Q: What does DFT-PBEsol give for a neutral V(Ta) center (site 1 of 2) in HfTa₃C₄ in #65 (calculated in a cell of 32 atoms)?
A: The density of states within about 0.4 eV of the Fermi level is 0.240 states/eV per atom.

Q: What does rev-vdW-DF2 give for a (110)-oriented MgPd₅Al₄ surface in #123 (8.6 Å thin film)?
A: The density of states within about 0.2 eV of the Fermi level is 0.402 states/eV per atom.